Simulation summary

[r²SCAN] FeSi₂ (iron disilicide) (space group C2/m): average QTAIM atomic volume of Fe = 11.8 Å^3, average QTAIM atomic volume of Si = 12.2 Å^3
[r2SCAN+rVV10] Cd₂RbCs₂Cl₇ (space group I4/mmm): average QTAIM atomic volume of Cs = 38.2 Å^3, average QTAIM atomic volume of Rb = 28.8 Å^3, average QTAIM atomic volume of Cd = 15.3 Å^3, average QTAIM atomic volume of Cl = 31.8 Å^3